Calculated properties

At the SevenNet-0 (machine-learned potential) level, the Hf_Zr defect (next to 5 Rh and 3 Ru) in Zr₃RuRh₂ in P-3m1, #164 (1/18 substitution) shows a substitutional energy of -0.3 eV. At the PBEsol level, the P_Ge defect (site 2 of 7) in ordered Sn₀.₁₈₇₅Ge₀.₄₃₇₅Si₀.₃₇₅ in Cm, #8 (1/14 substitution) (remark: doubtful) shows a substitutional energy of 0.2 eV. According to HSE06, Bi substituting for Cd in Cu2CdSnS4 in Pmn21 (1 in 4) has a substitutional energy of 2.7 eV. According to MS-B86bl, Sn substituting for In (site 2 of 3) in Cu2In3Ga in P-4m2 (1 in 12) (remark: doubtful: it includes the strain energy of another functional's geometry) has a substitutional energy of -0.1 eV. According to LDA, Sr substituting for W in W2B in I4/mcm (1 in 16) (remark: doubtful: it includes the strain energy of another functional's geometry) has a substitutional energy of 5.3 eV. At the r2SCAN level, the Hf_In defect in In₂GaAs₂Sb in I-4m2, #119 (1/10 substitution) shows a substitutional energy of 0.8 eV. According to HSE06+D3(BJ), Bi substituting for Ga (site 1 of 2) in GaSe in P-6m2 (1 in 16) (remark: doubtful: it includes the strain energy of another functional's geometry) has a substitutional energy of 2.5 eV. At the PBEsol level, the S_Br defect in Li₄CuNBr₂ in Immm, #71 (1/10 substitution) shows a substitutional energy of 0.5 eV. At the PBEsol level, the As_O defect (site 2 of 6) in Sc₃ZrO₆ in P2₁/m, #11 (1/24 substitution) shows a substitutional energy of 7.5 eV. According to r2SCAN+SOC, Lu substituting for U in USi3 in Pm-3m (1 in 8) (remark: doubtful: it includes the strain energy of another functional's geometry) has a substitutional energy of 0.6 eV. According to MACE-MPA-0 (machine-learned potential), the Zn_Al defect in Sr₃Pt₄Al₄ in I-42m, #121 (1/12 substitution) has a substitutional energy of 0.6 eV. According to r2SCAN+rVV10, the As_Te defect (site 3 of 4) in MgCd₅Se₂Te₄ in P3m1, #156 (1/12 substitution) (remark: doubtful: it includes the strain energy of another functional's geometry) has a substitutional energy of 1.8 eV. According to r2SCAN, the S_Br defect in Cs₂PdI₂Br₄ in I4/mmm, #139 (1/16 substitution) has a substitutional energy of 2.0 eV. At the PBEsol level, the C_Ge defect (next to 2 Ge and 2 Si) in Sn₃Ge₄Si₅ in Pm, #6 (1/8 substitution) shows a substitutional energy of 2.8 eV. According to PBEsol, As substituting for Mn in L12 MnPt3 in Pm-3m (1 in 8) has a substitutional energy of 1.1 eV. According to PET-OMat-S (machine-learned potential), the P_Se defect in ordered InTe₀.₅Se₀.₅ in R-3m, #166 (1/7 substitution) has a substitutional energy of 0.7 eV. According to SevenNet-l3i5 (machine-learned potential), the P_Se defect (site 2 of 3) in Pb₃SnSSe₃ in Pmm2, #25 (1/12 substitution) has a substitutional energy of 1.1 eV. At the r2SCAN level, the Br_Se defect in CaLaSe₂ in I4₁/amd, #141 (1/16 substitution) shows a substitutional energy of 1.3 eV. At the PBEsol level, O substituting for F (3-fold site) in KCd2F5 in Immm (1 in 20) shows a substitutional energy of 3.8 eV. According to PBEsol, the Ge_Al defect (site 5 of 5) in ordered In₀.₂₅Ga₀.₁₂₅Al₀.₆₂₅As in Pm, #6 (1/10 substitution) has a substitutional energy of 1.5 eV. According to SevenNet-l3i5 (machine-learned potential), the Ti_Sc defect in Lu₂ScAlO₆ in C2/m, #12 (1/4 substitution) has a substitutional energy of 1.2 eV. According to MACE-MPA-0+D3(BJ) (machine-learned potential), the Sn_Bi defect (site 2 of 3) in Bi₂Te in P-3m1, #164 (1/24 substitution) has a substitutional energy of -0.3 eV. According to rVV10, the In_Mo defect (site 3 of 3) in ordered W₀.₂₅Mo₀.₇₅SeTe in Pmm2, #25 (1/6 substitution) (remark: doubtful) has a substitutional energy of 3.3 eV. According to PET-OMat-S (machine-learned potential), the Hg_Cd defect in wurtz-stannite Ag₂CdSiS₄ (1/4 substitution) has a substitutional energy of 1.0 eV. According to PET-OMat-S (machine-learned potential), the W_Sn defect in 1T-SnSe₂ (1/9 substitution) (remark: doubtful: it includes the strain energy of another functional's geometry) has a substitutional energy of 0.6 eV. According to optPBE-vdW, the P_Si defect in SiSb₄Te₇ in P-3m1, #164 (1/4 substitution) has a substitutional energy of 0.6 eV. According to PET-MAD-S 1.6 (machine-learned potential), the Zn_In defect (4-fold site) in CaIn₅O₈ in F-43m, #216 (1/20 substitution) has a substitutional energy of -1.1 eV. According to PBEsol, the As_Te defect (next to 4 Ge and 2 Sn) in Sn₃Ge₃Se₄Te₂ in Cm, #8 (1/6 substitution) (remark: doubtful) has a substitutional energy of 0.5 eV. According to r2SCAN+rVV10, the I_Se defect (site 4 of 4) in ordered In₀.₃₇₅Ga₀.₆₂₅Se₀.₅S₀.₅ in P3m1, #156 (1/12 substitution) has a substitutional energy of 1.7 eV. At the LDA level, Pb substituting for In (site 1 of 2) in InGaAlSb3 in P3m1 (1 in 6) (remark: doubtful: it includes the strain energy of another functional's geometry) shows a substitutional energy of 0.9 eV. According to TM, the Ga_Ni defect in HfNi₂Si₂ in I4/mmm, #139 (1/10 substitution) (remark: doubtful: it includes the strain energy of another functional's geometry) has a substitutional energy of 1.3 eV. According to PBEsol, the Cu_Rh defect (site 2 of 2) in HfRh₆Sb in P4/mmm, #123 (1/24 substitution) has a substitutional energy of 0.5 eV.